Computed values

* PtTe (space group R3̄m), Mo at the Pt position, on 1 of 14 sublattice sites: r2SCAN meta-GGA DOS within ~0.4 eV of E_F 0.447 states/eV per atom
* BaYIn₂ (space group P4/mmm), Ca at the Ba position, on 1 of 8 sublattice sites: HSE06 hybrid DFT DOS within ~0.4 eV of E_F 0.532 states/eV per atom